Simulation summary

Formula; Space group; System; Functional; Remark; Result
titanium aluminide (TiAl); P4/nmm; (100) slab, 5.6 Å thick film; r2SCAN+rVV10; -; workfunction 3.64 eV
GeSb₂Se₄; R3m; -; rev-vdW-DF2; doubtful: the gap is so narrow that the bands may be inverted; average electron effective mass 0.16 m_0